Computed values

formula; symmetry; theory; result
monoclinic B2 Be2 O5; P2_1; r2SCAN; "crystal density 3.11 g/cm³; formation energy with respect to competing phases 33 meV per atom; cohesive energy 6.53 eV/atom"
ilmenite-type zinc metagermanate; -; r2SCAN; "crystal density 6.27 g/cm³; formation energy with respect to competing phases 16 meV per atom; cohesive energy 4.53 eV/atom"
cubic Ag6 Cu3 Si2 Zn2; I-43m; r2SCAN; "crystal density 8.73 g/cm³; formation energy with respect to competing phases 164 meV per atom; cohesive energy 3.05 eV/atom; density of states at the Fermi level 0.31 per eV per atom"
rhombohedral Al1 As1 S1 Zn1; R3m; r2SCAN; "crystal density 3.90 g/cm³; formation energy with respect to competing phases 2 meV per atom; cohesive energy 3.52 eV/atom"
orthorhombic O12 Th1 V4; Pbcn; r2SCAN; "crystal density 3.44 g/cm³; formation energy with respect to competing phases 32 meV per atom; cohesive energy 6.25 eV/atom"
rhombohedral Mo2 Nb2 O12 Rb1 Tl1; R3m; r2SCAN; "crystal density 5.61 g/cm³; formation energy with respect to competing phases 120 meV per atom; cohesive energy 5.65 eV/atom"
triclinic Co3 Ni1 O7; P-1; r2SCAN; "crystal density 6.06 g/cm³; formation energy with respect to competing phases 27 meV per atom; cohesive energy 4.65 eV/atom; density of states at the Fermi level 0.28 per eV per atom"
trigonal Ca2 P5 Th4; P-3m1; PBEsol; "crystal density 6.63 g/cm³; formation energy with respect to competing phases 27 meV per atom; density of states at the Fermi level 0.55 per eV per atom"
orthorhombic Lu1 Po3 Sb1; Pnma; r2SCAN+rVV10; "crystal density 8.38 g/cm³; formation energy with respect to competing phases 44 meV per atom; cohesive energy 3.52 eV/atom"
HfTa2As; Cmcm; r2SCAN; "crystal density 14.15 g/cm³; formation energy with respect to competing phases 26 meV per atom; cohesive energy 6.85 eV/atom; density of states at the Fermi level 0.41 per eV per atom"
Mg2HgSe3; Imm2; r2SCAN; "crystal density 4.93 g/cm³; cohesive energy 2.97 eV/atom"
orthorhombic sodium aluminum tetrafluoride; Cmcm; r2SCAN+rVV10; "crystal density 3.00 g/cm³; formation energy with respect to competing phases 7 meV per atom; cohesive energy 5.04 eV/atom"